Simulation summary

formula; case; functional; remark; result
OH-terminated α-cristobalite SiO2(101) with 4.9 single Si-OH groups per nm²; band of the Hf-Cl stretch of Cl bonded to Hf (2 modes per cell) at the reacting site after the step O-HfCl3* + H2S → O-HfCl2(SH)* + HCl (earlier: HfCl4 binds at O-H and loses Cl as HCl), in-plane cell area of 1.6 nm²; r2SCAN+rVV10; the product may have lower forms; "bond length averaged over the stretching bonds 2.344 Å; Cartesian IFC between the bonded atoms in the bond direction 13.0 eV/Å²"
H-terminated Si(110) (apart from the reaction site); band of the Si-H stretch of SiH bonded to three Si (one mode per cell) at the reacting site after the step GeH3* → GeH* + H2(g) (at two bonded surface atoms (Si-GeH3 and Si-H)), in-plane cell area of 1.3 nm²; rev-vdW-DF2; the product may have lower forms; bond length averaged over the stretching bonds 1.500 Å